{"formula": "3C-SiC:Tl (F-43m, [Tl] = 3.0×10²¹ cm⁻³, 6.25% of C sites)", "case": "periodically repeated neutral dopants, lattice constants fixed at the undoped r2SCAN values, no SOC", "xc": "LAK on r2SCAN geometries", "remark": "not checked against measurements; its carriers are neither clearly free nor bound; the valence band edge is ill-defined", "doping-induced valence-band-edge shift ΔE_v for the lowest split component (majority spin) [eV]": -0.586, "spectral weight carried by the lowest level split from the top of the valence band, for majority spin [%]": 67, "ΔE_VBM (doped − undoped, 2nd-lowest sublevel, maj. spin) [eV]": 1.942, "VBM spectral weight in the second lowest of its split levels (majority spin) [%]": 24}
{"formula": "Tl-doped 4H-SiC (P6₃mc, 3.0×10²¹ cm⁻³, 6.25% of Si sites substituted)", "case": "r2SCAN cell dimensions of the dopant-free crystal, periodic neutral dopants, h site 4-fold coordinated by C, local point group 3m, spin-orbit effects excluded", "xc": "HSE06 on r2SCAN geometries", "remark": "not checked against measurements; another form is close in energy, and other methods may prefer it; the valence band edge is ill-defined", "doping-induced valence-band-edge shift ΔE_v for the lowest split component (majority spin) [eV]": -0.315, "spectral weight carried by the lowest level split from the top of the valence band, for majority spin [%]": 56, "ΔE_VBM (doped − undoped, 2nd-lowest sublevel, maj. spin) [eV]": 0.549, "VBM spectral weight in the second lowest of its split levels (majority spin) [%]": 33}
{"formula": "Ga:MgZnO2 (Pmc2₁) at [Ga] = 6.6×10²⁰ cm⁻³, i.e. 3.12% of the Zn sites", "case": "ordered alloy, periodically repeated neutral dopants, lattice constants fixed at the undoped r2SCAN values, no SOC", "xc": "DFT (r2SCAN)", "remark": "not checked against measurements", "change in energy with doping of the lowest level arising from valence band edge splitting [eV]": -0.067, "spectral weight in the lowest-energy level arising from valence band edge splitting [%]": 30, "doping-induced shift of the second-lowest sublevel of the split valence band edge [eV]": 0.028, "share of the valence-band-edge spectral weight in the second-lowest split level [%]": 61}
{"formula": "Zn2SnO4 (P4122) with Si on 6.25% of the Zn sites (1.5×10²¹ cm⁻³)", "case": "periodic array of neutral dopants, site beside 4 O, at the undoped r2SCAN lattice, site symmetry 2, no spin-orbit coupling", "xc": "TASK on r2SCAN geometries", "remark": "not checked against measurements; another form is close in energy, and other methods may prefer it", "change in energy with doping of the lowest level arising from valence band edge splitting [eV]": -0.557, "spectral weight in the lowest-energy level arising from valence band edge splitting [%]": 11, "doping-induced shift of the second-lowest sublevel of the split valence band edge [eV]": 0.014, "share of the valence-band-edge spectral weight in the second-lowest split level [%]": 67}
{"formula": "N-site-doped GaN (P63mc, [F]/([F]+[N]) = 6.25%, N_F = 2.7×10²¹ cm⁻³)", "case": "periodic neutral dopants, r2SCAN lattice of the undoped material, dopant site symmetry m, SOC not included", "xc": "TASK on r2SCAN geometries", "remark": "not checked against measurements; another form is close in energy, and other methods may prefer it", "change in energy with doping of the lowest level arising from valence band edge splitting [eV]": -0.167, "spectral weight in the lowest-energy level arising from valence band edge splitting [%]": 36, "doping-induced shift of the second-lowest sublevel of the split valence band edge [eV]": -0.108, "share of the valence-band-edge spectral weight in the second-lowest split level [%]": 43}
{"formula": "MgZnO2 (Pmc21) with Ge on 6.25% of the Mg sites (1.3×10²¹ cm⁻³)", "case": "ordered alloy, periodic array of neutral dopants, at the undoped r2SCAN lattice, no spin-orbit coupling", "xc": "TASK on r2SCAN geometries", "remark": "not checked against measurements; the valence band edge is ill-defined", "change in energy with doping of the lowest level arising from valence band edge splitting [eV]": -0.076, "spectral weight in the lowest-energy level arising from valence band edge splitting [%]": 67, "doping-induced shift of the second-lowest sublevel of the split valence band edge [eV]": 0.265, "share of the valence-band-edge spectral weight in the second-lowest split level [%]": 20}
{"formula": "MgZnO2 (Pmc21) with 12.5% of the Zn sites occupied by Hf (2.6×10²¹ cm⁻³)", "case": "ordered alloy, periodically repeated neutral dopants, lattice constants fixed at the undoped r2SCAN values, no SOC", "xc": "LAK on r2SCAN geometries", "remark": "not checked against measurements; the host is distorted throughout the cell", "change in energy with doping of the lowest level arising from valence band edge splitting [eV]": -0.471, "spectral weight in the lowest-energy level arising from valence band edge splitting [%]": 16, "doping-induced shift of the second-lowest sublevel of the split valence band edge [eV]": -0.109, "share of the valence-band-edge spectral weight in the second-lowest split level [%]": 48}
{"formula": "β-Ga2O3:I (C2/m) with [I] = 3.2×10²¹ cm⁻³ (5.56% of the O sites)", "case": "periodic array of neutral dopants, site next to 3 Ga (1 tetrahedral), undoped r2SCAN lattice, no SOC", "xc": "TASK on r2SCAN geometries", "remark": "not checked against measurements; the valence band edge is ill-defined", "change in energy with doping of the lowest level arising from valence band edge splitting [eV]": -0.277, "spectral weight in the lowest-energy level arising from valence band edge splitting [%]": 48, "doping-induced shift of the second-lowest sublevel of the split valence band edge [eV]": 1.108, "share of the valence-band-edge spectral weight in the second-lowest split level [%]": 26}
{"formula": "Zn2SnO4 (P4122) with 3.12% of the O sites occupied by Cl (1.5×10²¹ cm⁻³)", "case": "supercell with periodic neutral dopants, first shell 3 Zn and 1 Sn, lattice vectors of the undoped host (r2SCAN), local symmetry 1, scalar-relativistic (no SOC)", "xc": "LAK on r2SCAN geometries", "remark": "not checked against measurements", "change in energy with doping of the lowest level arising from valence band edge splitting [eV]": -0.145, "spectral weight in the lowest-energy level arising from valence band edge splitting [%]": 17, "doping-induced shift of the second-lowest sublevel of the split valence band edge [eV]": -0.061, "share of the valence-band-edge spectral weight in the second-lowest split level [%]": 38, "shift on doping of the third-lowest level of the split valence band edge [eV]": 0.019, "spectral weight of the third-lowest split valence-band-edge level [%]": 33}
{"formula": "cubic SrTiO3 (Pm-3m) with Nb/(Nb+Ti) = 12.5% (2.1×10²¹ cm⁻³)", "case": "periodically repeated neutral dopants, lattice constants fixed at the undoped r2SCAN values, no SOC", "xc": "HSE06 on r2SCAN geometries", "remark": "not checked against measurements; forms that distort the whole host were lower", "energy shift on doping of the lowest component of the split valence band maximum in the minority-spin channel [eV]": -0.323, "spectral weight of the lowest VBM-derived level (minority spin) [%]": 26, "ΔE_VBM (doped − undoped, 2nd-lowest sublevel, minority spin) [eV]": -0.130, "minority-spin spectral weight of the second-lowest level of the split valence band edge [%]": 73}
{"formula": "Mn-doped 4H-SiC (P6₃mc, 3.0×10²¹ cm⁻³, 6.25% of C sites substituted)", "case": "neutral dopants in a periodic supercell, hexagonal site with 4 Si neighbours, lattice fixed at the undoped host's r2SCAN values, site symmetry m, without spin-orbit coupling", "xc": "TASK on r2SCAN geometries", "remark": "not checked against measurements; another form is close in energy, and other methods may prefer it", "doping-induced valence-band-edge shift ΔE_v for the lowest split component (majority spin) [eV]": -0.324, "spectral weight carried by the lowest level split from the top of the valence band, for majority spin [%]": 22, "ΔE_VBM (doped − undoped, 2nd-lowest sublevel, maj. spin) [eV]": -0.194, "VBM spectral weight in the second lowest of its split levels (majority spin) [%]": 36, "dopant-induced energy shift of the third-lowest component of the split VBM, majority-spin channel [eV]": -0.067, "spectral weight of the third-lowest component of the split valence band edge, spin majority [%]": 11}
{"formula": "diamond (space group Fd-3m) doped with 0.781 at.% substitutional aluminum on carbon sites (1.4×10²¹ atoms/cm³)", "case": "periodically repeated neutral dopants, lattice constants fixed at the undoped r2SCAN values, no SOC", "xc": "LAK on r2SCAN geometries", "remark": "not checked against measurements; its carriers are neither clearly free nor bound; the valence band edge is ill-defined", "energy shift on doping of the lowest component of the split valence band maximum in the minority-spin channel [eV]": -0.501, "spectral weight of the lowest VBM-derived level (minority spin) [%]": 45, "ΔE_VBM (doped − undoped, 2nd-lowest sublevel, minority spin) [eV]": 0.565, "minority-spin spectral weight of the second-lowest level of the split valence band edge [%]": 52}
{"formula": "bulk Si (Fd-3m) containing Be_Si defects at a site fraction of 0.781% (3.9×10²⁰ cm⁻³)", "case": "periodically repeated neutral dopants, lattice constants fixed at the undoped r2SCAN values, no SOC", "xc": "HSE06 on r2SCAN geometries", "remark": "not checked against measurements", "change in energy with doping of the lowest level arising from valence band edge splitting [eV]": -0.390, "spectral weight in the lowest-energy level arising from valence band edge splitting [%]": 14, "doping-induced shift of the second-lowest sublevel of the split valence band edge [eV]": 0.179, "share of the valence-band-edge spectral weight in the second-lowest split level [%]": 85}